compound & symmetry & method & remark & ρ$_{calc}$ [g/cm3] & experiment \\
\hline
Pd$_4$Cu$_3$ & C2/m & DFT (r2SCAN) & elastically unstable & 10.6 & - \\
AgTe & Pnma & r2SCAN+rVV10 & - & 7.56 & density 7.61 g/cm³ (empressite, calculated from cell, X-ray) \\
MnGeAsO & P4/nmm & r2SCAN+rVV10 & elastically unstable & 5.50 & - \\
Ta$_4$Rh$_5$ & I4/mmm & DFT (r2SCAN) & elastically unstable & 14.8 & - \\
CaC$_2$ & I4/mmm & DFT (r2SCAN) & elastically unstable & 2.23 & density 2.22 g/cm³ (C11 tetragonal) \\
BaCrF$_6$ & C2/m & r2SCAN+U & - & 4.53 & - \\
Sc$_2$C & Cmcm & DFT (r2SCAN) & elastically unstable & 3.10 & - \\
Nd$_2$Sb & I4/mmm & r2SCAN+rVV10 & - & 7.45 & - \\
LaBiMn$_2$O$_6$ & Pmc2$_1$ & r2SCAN+U & - & 7.49 & - \\
Ba$_2$SrTaO$_6$ & C2/m & DFT (r2SCAN) & - & 6.47 & - \\
La$_2$GaSi$_3$ & Pmm2 & DFT (r2SCAN) & - & 5.41 & - \\
LaPd$_2$ZnGa & I$\bar{4}$m2 & DFT (r2SCAN) & elastically unstable & 8.21 & - \\
LaIn$_8$ & I4/mmm & DFT (r2SCAN) & elastically unstable & 7.32 & - \\
CoSn$_2$ & C2/m & DFT (r2SCAN) & - & 8.46 & - \\
Ag$_2$Zr(SeO$_3$)$_2$F$_2$ & Cmce & DFT (r2SCAN) & - & 5.43 & - \\
ZnRhF$_5$ & C2/c & DFT (r2SCAN) & - & 4.97 & - \\